DFT results

According to DFT-LDA, VNb₅N₃ (Cm) has a DOS within ~0.2 eV of E_F of 0.455 states/eV per atom.

According to WC, Pt₂GaSi (P4/mmm) has a DOS within ~0.2 eV of E_F of 0.334 states/eV per atom and a mean carrier speed at the Fermi energy of 7.971 10⁵ m/s.

According to DFT-LDA, Ti₂VSi₃ (Amm2) (at 4 GPa) has a DOS within ~0.2 eV of E_F of 0.643 states/eV per atom.

At the SCAN+rVV10 level, TaIrNi (P63/mmc) shows a DOS within ~0.2 eV of E_F of 0.222 states/eV per atom.